DFT results

HfSiO4 (space group I4_1/amd, #141), N substitutional on O (N_O), total magnetic moment 0 μB for q = +1 and 1 μB for q = 0 by HSE06 hybrid DFT (remark: one charge is never the lowest (negative U); the same atoms are lower as another defect; the spin is unsure; a lower electronic state was found; the carrier changes its orbital on the way; one vibration describes it poorly; such barriers missed their lab check, and real ones can be far lower) → ΔEb for hole capture, q = 0 (classical, from potential energy curves along the configuration coordinate) 0.30 eV
alpha-quartz GeO2, Hf substitutional on Ge (Hf_Ge), total magnetic moment 1 μB for q = +1 and 0 μB for q = 0 by HSE06 hybrid DFT (remark: from an extrapolated curve; such barriers missed their lab check, and real ones can be far lower) → ΔEb for hole capture, q = 0 (classical, from potential energy curves along the configuration coordinate) 0.17 eV, Eb (Marcus), hole capture, q = 0 0.19 eV